DFT results

We ran rev-vdW-DF2 on W(CH3C(CH2)(CH3)N)((CH3)3CN)(N(CH3)2)2 adsorbed on W(110) and found that its shortest bond from adsorbate W to surface W is 2.68 Å, its shortest bond from adsorbate C to surface W is 2.29 Å, its shortest bond from adsorbate H to surface W is 2.10 Å, its shortest bond from adsorbate N to surface W is 1.98 Å, its C-H bond length within the adsorbate is 1.15 Å and its longest C-C bond length within the adsorbate is 1.55 Å.